[DFT-r2SCAN] amorphous In-Ga oxide (In:Ga = 1:1), O atom (neighbours Ga at 1.97 Å (which has 5 O), In at 2.08 Å (5 O), In at 2.14 Å (5 O), In at 2.33 Å (7 O); 3.69 Å from the defect) at interstitial H (charge -1; as H on metal; nearest metals Ga at 1.8 Å, In at 1.9 Å, In at 3.0 Å, In at 3.6 Å and In at 3.7 Å) (remark: not checked against measurements; a learned potential made the glass; usually not the lowest form at this charge; includes a lasting rearrangement of the glass; without the cell's charged background, about 0.2 eV higher per unit of positive charge; with the core hole its sign may differ): O 1s XPS binding energy shift (initial-state approximation) referenced to the mean of all O sites in the defect-free film = -0.59 eV, initial-state oxygen 1s core-electron binding energy minus that of the same atom without the defect = -0.65 eV
[DFT-r2SCAN] amorphous In-Ga-Zn oxide (In:Ga:Zn = 2:3:1), O atom (bonded to 2 In and 1 Ga; 3.67 Å from the defect) at an O vacancy (charge 0; the missing O was bonded to 2 Ga and 1 Zn; nearest metals Ga at 1.6 Å, Ga at 1.7 Å, Zn at 2.7 Å, Ga at 3.4 Å and Zn at 3.5 Å) (remark: not checked against measurements; a learned potential made the glass; with the core hole its sign may differ): O 1s XPS binding energy shift (initial-state approximation) referenced to the mean of all O sites in the defect-free film = -0.36 eV, initial-state oxygen 1s core-electron binding energy minus that of the same atom without the defect = 0.03 eV
[DFT-r2SCAN] amorphous In-Ga-Zn oxide (In:Ga:Zn = 10:1:1), O atom (bonded to 2 In and 1 Ga; 2.85 Å from the defect) at an O vacancy holding one H (charge +1; as H on metal; the missing O was bonded to 3 In and 1 Ga; nearest metals Ga at 1.9 Å, In at 2.3 Å, In at 2.5 Å, In at 2.8 Å and In at 3.5 Å) (remark: not checked against measurements; a learned potential made the glass; without the cell's charged background, about 0.2 eV higher per unit of positive charge; with the core hole its sign may differ): O 1s XPS binding energy shift (initial-state approximation) referenced to the mean of all O sites in the defect-free film = 0.31 eV, initial-state oxygen 1s core-electron binding energy minus that of the same atom without the defect = 0.02 eV
[DFT-r2SCAN] amorphous InZnO_x (In/Zn = 1/2), O atom (bonded to 4 In; 3.52 Å from the defect) at interstitial H (charge -1; as a hydroxyl; nearest metals Zn at 2.2 Å, In at 2.5 Å, Zn at 2.5 Å, Zn at 2.6 Å and Zn at 2.7 Å) (remark: not checked against measurements; a learned potential made the glass; it may ionize in a larger cell; metals trap two of the electrons, and in HSE06 such forms are almost never as stable as charge +1; includes a lasting rearrangement of the glass; without the cell's charged background, about 0.2 eV higher per unit of positive charge; with the core hole its sign may differ): O 1s XPS binding energy shift (initial-state approximation) referenced to the mean of all O sites in the defect-free film = -0.43 eV, initial-state oxygen 1s core-electron binding energy minus that of the same atom without the defect = -0.34 eV
[DFT-r2SCAN] amorphous In-Ga-Zn oxide (In:Ga:Zn = 1:4:1), O atom (bonded to 1 In, 1 Ga and 1 Zn; 3.70 Å from the defect) at an O vacancy with one H 2.6 Å away (charge -1; as H on metal; the missing O was bonded to 1 In and 2 Ga; the metals nearest to the vacant site are Ga at 1.4 Å, In at 1.9 Å, Ga at 2.1 Å, Zn at 3.1 Å and Ga at 3.4 Å) (remark: not checked against measurements; a learned potential made the glass; metals trap two of the electrons, and in HSE06 such forms are almost never as stable as charge +1; without the cell's charged background, about 0.2 eV higher per unit of positive charge; with the core hole its sign may differ): O 1s XPS binding energy shift (initial-state approximation) referenced to the mean of all O sites in the defect-free film = -0.23 eV, initial-state oxygen 1s core-electron binding energy minus that of the same atom without the defect = -0.07 eV
[DFT-r2SCAN] amorphous GaZnO_x (Ga/Zn = 1/2), O atom (bonded to 1 Ga and 3 Zn; 3.47 Å from the defect) at an O vacancy (charge +2; the missing O was bonded to 1 Ga and 3 Zn; nearest metals Zn at 2.1 Å, Ga at 2.3 Å, Zn at 2.5 Å, Zn at 2.7 Å and Zn at 2.9 Å) (remark: not checked against measurements; a learned potential made the glass; includes a lasting rearrangement of the glass; without the cell's charged background, about 0.2 eV higher per unit of positive charge; with the core hole its sign may differ): O 1s XPS binding energy shift (initial-state approximation) referenced to the mean of all O sites in the defect-free film = 0.25 eV, initial-state oxygen 1s core-electron binding energy minus that of the same atom without the defect = 0.07 eV
[DFT-r2SCAN] amorphous GaZnO_x (Ga/Zn = 5/1), O atom (bonded to 3 Ga; 2.07 Å from the defect) at an O vacancy (charge 0; the missing O was bonded to 3 Ga; nearest metals Ga at 1.5 Å, Ga at 1.6 Å, Ga at 2.3 Å, Ga at 3.4 Å and Ga at 3.4 Å) (remark: not checked against measurements; a learned potential made the glass; with the core hole its sign may differ): O 1s XPS binding energy shift (initial-state approximation) referenced to the mean of all O sites in the defect-free film = 0.19 eV, initial-state oxygen 1s core-electron binding energy minus that of the same atom without the defect = 0.41 eV
[DFT-r2SCAN] In-Ga-Zn oxide (amorphous, 3:1:2 metal atomic ratio), O atom (bonded to 2 In and 2 Zn; 3.54 Å from the defect) at an O vacancy (charge 0; the missing O was bonded to 3 In; nearest metals In at 1.9 Å, In at 1.9 Å, In at 2.3 Å, Zn at 3.5 Å and Zn at 3.5 Å) (remark: not checked against measurements; a learned potential made the glass; with the core hole its sign may differ): O 1s XPS binding energy shift (initial-state approximation) referenced to the mean of all O sites in the defect-free film = -0.17 eV, initial-state oxygen 1s core-electron binding energy minus that of the same atom without the defect = -0.08 eV